Crystal, Case, Theory, Remark, Change in outward dipole moment per cell from the initial surface to the adsorbed products [e Å]
Si(111) with a monolayer of F (one on each outermost Si atom), "etch step (*Si)2SiF2 + H2O(g) → (*Si)SiF2(OH) + *SiH (H2O breaking the Si-Si back bond; once the site has reacted with 1 F2), A_cell = 1.15 nm²", r²SCAN+rVV10, an adsorbed atom starts beneath the surface; other bonds change too, 0.26